Computed values

* clean, distorted cubic TaN(100) surface, C atom (bonded to 2 O and C, and to Ta of the surface) of intact adsorbed CF3COOH, coverage 0.65 per nm²: r2SCAN+rVV10 (remark: the thin slab distorts; the surface is metastable, as it has a lower form) shortest C-O bond distance 1.40 Å, longest C–O bond length 1.52 Å, bond length d(C-C) 1.52 Å, adsorbate–substrate bond distance d(C–Ta) 2.27 Å, height z (z = 0 at the top heavy atom of the adsorbate-free surface) 1.4 Å
* bare TiO2 anatase (101) surface, C atom (bonded to 2 O and C) of intact adsorbed CF3COOH, coverage 0.86 per nm²: r2SCAN+rVV10 shortest C-O bond distance 1.23 Å, longest C–O bond length 1.28 Å, bond length d(C-C) 1.55 Å, height z (z = 0 at the top heavy atom of the adsorbate-free surface) 1.9 Å